Calculated properties

[MACE-MPA-0 (machine-learned potential)] AgCd2InSe4 [Cm, No. 8]: lowest optical phonon at the zone centre (negative if imaginary) = 26.36 cm⁻¹
[rev-vdW-DF2] MgSnO3 [R3m, No. 160], (0001) plane strained biaxially by -2%: lowest optical phonon at the zone centre (negative if imaginary) = 28.58 cm⁻¹